First-principles data

Formula & System & Method & Remark & Initial-state O 1s binding energy relative to the average for oxygen in the defect-free film [eV] & O 1s binding energy shift in the initial-state approximation, relative to the same atom without the defect [eV] \\
\hline
amorphous indium zinc oxide with an atomic In:Zn ratio of 1:1 & O atom (neighbours Zn at 2.05 Å (which has 4 O), In at 2.11 Å (4 O), Zn at 2.14 Å (5 O), Zn at 2.14 Å (5 O); 2.36 Å from the defect) at an O vacancy holding one H (charge -1; as H on metal; the missing O was bonded to 3 In and 1 Zn; nearest metals In at 1.7 Å, In at 2.3 Å, In at 2.5 Å, In at 2.5 Å and Zn at 3.5 Å) & DFT (r2SCAN) & not checked against measurements; a learned potential made the glass; it may ionize in a larger cell; metals trap two of the electrons, and in HSE06 such forms are almost never as stable as charge +1; without the cell's charged background, about 0.2 eV higher per unit of positive charge; with the core hole its sign may differ & -1.04 & -0.98 \\
amorphous InGaZnO4 (cooled at 270 K/ps) & O atom (bonded to 3 In and 1 Zn; 3.90 Å from the defect) at interstitial H (charge +1; as a hydroxyl; nearest metals Zn at 2.6 Å, Zn at 2.6 Å, Zn at 2.7 Å, In at 2.9 Å and Ga at 3.1 Å) & DFT (r2SCAN) & not checked against measurements; a learned potential made the glass; without the cell's charged background, about 0.2 eV higher per unit of positive charge; with the core hole its sign may differ & 0.20 & 0.13 \\
amorphous mixed oxide of indium, gallium and zinc in the atomic proportions 5:1:6 & O atom (bonded to 2 In and 2 Zn; 3.29 Å from the defect) at interstitial H (charge -1; as a hydroxyl; nearest metals Zn at 2.4 Å, Zn at 2.5 Å, In at 2.7 Å, Zn at 2.9 Å and Zn at 3.3 Å) & DFT (r2SCAN) & not checked against measurements; a learned potential made the glass; it may ionize in a larger cell; metals trap two of the electrons, and in HSE06 such forms are almost never as stable as charge +1; without the cell's charged background, about 0.2 eV higher per unit of positive charge; with the core hole its sign may differ & 0.61 & 0.07 \\
amorphous In-Ga-Zn oxide (In:Ga:Zn = 1:1:2) & O atom (bonded to 2 Ga and 1 Zn; 2.68 Å from the defect) at interstitial H (charge -1; as H on metal; nearest metals Ga at 1.6 Å, Zn at 2.1 Å, Ga at 2.6 Å, Zn at 2.7 Å and Ga at 3.1 Å) & DFT (r2SCAN) & not checked against measurements; a learned potential made the glass; usually not the lowest form at this charge; without the cell's charged background, about 0.2 eV higher per unit of positive charge; with the core hole its sign may differ & -0.01 & -0.22 \\
amorphous mixed oxide of indium, gallium and zinc in the atomic proportions 3:1:1 & O atom (bonded to 2 In and 1 Zn; 3.28 Å from the defect) at interstitial H (charge +1; as a hydroxyl; nearest metals Ga at 2.6 Å, In at 2.6 Å, In at 2.6 Å, In at 3.0 Å and Zn at 3.2 Å) & DFT (r2SCAN) & not checked against measurements; a learned potential made the glass; without the cell's charged background, about 0.2 eV higher per unit of positive charge; with the core hole its sign may differ & -0.04 & 0.09 \\
amorphous Ga2O3 & O atom (bonded to 3 Ga; 2.67 Å from the defect) at an O vacancy holding one H (charge -1; as H on metal; the missing O was bonded to 3 Ga; nearest metals Ga at 1.7 Å, Ga at 1.9 Å, Ga at 2.2 Å, Ga at 2.7 Å and Ga at 3.2 Å) & DFT (r2SCAN) & not checked against measurements; a learned potential made the glass; metals trap two of the electrons, and in HSE06 such forms are almost never as stable as charge +1; without the cell's charged background, about 0.2 eV higher per unit of positive charge; with the core hole its sign may differ & -0.52 & 0.01 \\
amorphous mixed oxide of indium, gallium and zinc in the atomic proportions 2:1:1 & O atom (bonded to 2 Ga and 2 Zn; 2.73 Å from the defect) at an O vacancy (charge +2; the missing O was bonded to 2 Ga and 1 Zn; nearest metals Zn at 2.0 Å, Ga at 2.2 Å, Ga at 2.3 Å, Ga at 2.5 Å and Ga at 3.3 Å) & DFT (r2SCAN) & not checked against measurements; a learned potential made the glass; without the cell's charged background, about 0.2 eV higher per unit of positive charge; with the core hole its sign may differ & 0.71 & 0.30 \\
amorphous indium gallium oxide with an atomic In:Ga ratio of 1:5 & O atom (bonded to 1 In and 2 Ga; 2.74 Å from the defect) at an O vacancy (charge +2; the missing O was bonded to 1 In and 3 Ga; nearest metals In at 2.0 Å, Ga at 2.2 Å, Ga at 2.4 Å, Ga at 2.8 Å and Ga at 3.3 Å) & DFT (r2SCAN) & not checked against measurements; a learned potential made the glass; includes a lasting rearrangement of the glass; without the cell's charged background, about 0.2 eV higher per unit of positive charge; with the core hole its sign may differ & 0.24 & 0.31 \\
amorphous In-Ga-Zn oxide (In:Ga:Zn = 3:1:2) & O atom (bonded to 4 In; 2.51 Å from the defect) at an O vacancy holding one H (charge +1; as H on metal; the missing O was bonded to 4 In; nearest metals In at 2.0 Å, In at 2.3 Å, In at 2.4 Å, In at 2.4 Å and In at 3.4 Å) & DFT (r2SCAN) & not checked against measurements; a learned potential made the glass; the structure isn't a minimum in HSE06; includes a lasting rearrangement of the glass; without the cell's charged background, about 0.2 eV higher per unit of positive charge; with the core hole its sign may differ & 0.74 & 0.16 \\
amorphous In-Ga-Zn oxide (In:Ga:Zn = 1:3:2) & O atom (neighbours Ga at 1.89 Å (which has 5 O), Zn at 1.97 Å (4 O), In at 2.02 Å (4 O); 3.06 Å from the defect) at an O vacancy holding two H (charge 0; as two H on metals; the missing O was bonded to 2 In, 1 Ga and 1 Zn; nearest metals In at 1.6 Å, Ga at 1.8 Å, Zn at 2.7 Å, In at 3.3 Å and Ga at 3.8 Å) & DFT (r2SCAN) & not checked against measurements; a learned potential made the glass; the structure isn't a minimum in HSE06; includes a lasting rearrangement of the glass; with the core hole its sign may differ & -0.41 & -0.67 \\
amorphous mixed oxide of indium, gallium and zinc in the atomic proportions 5:1:3 & O atom (bonded to 2 In and 1 Zn; 3.12 Å from the defect) at interstitial H (charge +1; as a hydroxyl; nearest metals Zn at 2.4 Å, In at 2.7 Å, In at 2.9 Å, In at 2.9 Å and In at 2.9 Å) & DFT (r2SCAN) & not checked against measurements; a learned potential made the glass; includes a lasting rearrangement of the glass; without the cell's charged background, about 0.2 eV higher per unit of positive charge; with the core hole its sign may differ & -0.66 & -0.10 \\
amorphous indium zinc oxide with an atomic In:Zn ratio of 2:1 & O atom (bonded to 3 In and 1 Zn; 2.77 Å from the defect) at interstitial H (charge +1; as a hydroxyl; nearest metals Zn at 2.7 Å, In at 2.7 Å, In at 2.9 Å, Zn at 3.0 Å and In at 3.2 Å) & DFT (r2SCAN) & not checked against measurements; a learned potential made the glass; without the cell's charged background, about 0.2 eV higher per unit of positive charge; with the core hole its sign may differ & -0.21 & -0.12 \\